Calculated properties

| Crystal | Symmetry | System | Theory | Result |
|---|---|---|---|---|
| Hf2ZrTiSe8 | No. 3 | 2D sheet, 1 ML | HSE06+D3 | mean distance to the nearest neighbour 2.608 Å; height between the outermost atoms 3.157 Å; lattice constant a 6.415 Å; lattice constant b 7.411 Å |
| TiCoSi4(11-20) | No. 166 | 3.6 Å thick | r2SCAN meta-GGA | mean distance to the nearest neighbour 2.283 Å; distance between the film's outermost nuclei 2.733 Å; shortest distance between two atoms 2.174 Å |
| Ti6C5O(010) | No. 12 | 4.5 Å thick | r2SCAN meta-GGA | mean distance to the nearest neighbour 2.110 Å; distance between the film's outermost nuclei 3.061 Å; shortest distance between two atoms 2.063 Å |
| YHfPt4Ga2 | P-6m2 | (11-20) surface, 10.7 Å film | r2SCAN meta-GGA | mean distance to the nearest neighbour 2.626 Å; distance between the film's outermost nuclei 8.649 Å; shortest distance between two atoms 2.539 Å |
| α-ZrSi | Pnma | (110) surface, 8.3 Å film | r2SCAN meta-GGA | mean distance to the nearest neighbour 2.557 Å; distance between the film's outermost nuclei 8.075 Å; shortest distance between two atoms 2.367 Å |
| EuC2(100) | No. 139 | 5.7 Å thick | DFT (PBEsol) | mean distance to the nearest neighbour 1.709 Å; distance between the film's outermost nuclei 3.817 Å; shortest distance between two atoms 1.269 Å |
| La2NiTiO6(010) | No. 14 | 8.3 Å thick | HSE06 hybrid DFT | mean distance to the nearest neighbour 2.009 Å; distance between the film's outermost nuclei 7.517 Å; shortest distance between two atoms 1.819 Å |
| ScZn2(10-10) | No. 194 | 9.0 Å thick | r2SCAN meta-GGA | mean distance to the nearest neighbour 2.700 Å; distance between the film's outermost nuclei 7.824 Å; shortest distance between two atoms 2.534 Å |
| Ti6ZnAs2(10-10) | No. 189 | 5.9 Å thick | r2SCAN meta-GGA | mean distance to the nearest neighbour 2.574 Å; distance between the film's outermost nuclei 4.222 Å; shortest distance between two atoms 2.532 Å |
| CaIr2O6(11-20) | No. 162 | 7.9 Å thick | r2SCAN meta-GGA | mean distance to the nearest neighbour 1.943 Å; distance between the film's outermost nuclei 7.183 Å; shortest distance between two atoms 1.797 Å |
| InAl2As3(010) | No. 31 | 12.4 Å thick | HSE06 hybrid DFT | mean distance to the nearest neighbour 2.488 Å; distance between the film's outermost nuclei 10.63 Å; shortest distance between two atoms 2.467 Å |
| Pt5AgZn6(010) | No. 65 | 18.0 Å thick | r2SCAN meta-GGA | mean distance to the nearest neighbour 2.644 Å; distance between the film's outermost nuclei 16.42 Å; shortest distance between two atoms 2.581 Å |
| CrTiCN(100) | No. 99 | 10.3 Å thick | DFT (PBEsol) | mean distance to the nearest neighbour 1.989 Å; distance between the film's outermost nuclei 8.967 Å; shortest distance between two atoms 1.888 Å |
| BaRu2Ge2(100) | No. 70 | 9.5 Å thick | r2SCAN meta-GGA | mean distance to the nearest neighbour 2.573 Å; distance between the film's outermost nuclei 7.941 Å; shortest distance between two atoms 2.340 Å |
| Ni3Sn-type La3Al(0001) | No. 194 | 10.7 Å thick | r2SCAN meta-GGA | mean distance to the nearest neighbour 3.241 Å; distance between the film's outermost nuclei 8.168 Å; shortest distance between two atoms 3.233 Å |
| Co3PdNi2(101) | No. 123 | 4.9 Å thick | DFT (PBEsol) | mean distance to the nearest neighbour 2.332 Å; distance between the film's outermost nuclei 3.906 Å; shortest distance between two atoms 2.183 Å |